Simulation summary

Q: What does r²SCAN+rVV10 give for W<sub>3</sub>Se<sub>2</sub>S<sub>4</sub> in P3m1, trigonal?
A: The electron effective mass m* is 0.45 mₑ.

Task: estimate the r²SCAN+U result for Bi<sub>2</sub>FeTiO<sub>6</sub> in Pm, monoclinic.
Answer: electron effective mass m* 0.41 mₑ

Task: estimate the DFT-r2SCAN result for TlAgZrSeS<sub>2</sub> in P2<sub>1</sub>/m, monoclinic.
Answer: electron effective mass m* 2.00 mₑ

Q: What does r²SCAN+rVV10 give for Rb<sub>3</sub>LiPu<sub>2</sub>Se<sub>6</sub> in C2/m, monoclinic?
A: The electron effective mass m* is 6.80 mₑ.